Computed values

monoclinic GaHg<sub>2</sub>CuTe<sub>3</sub>S in Cm, No. 8; r²SCANh (remark: doubtful: it includes the strain energy of another functional's geometry); energy of mixing from CuHg2GaS4 and CuHg2GaTe4 in the I-42m structure: 20.86 meV/atom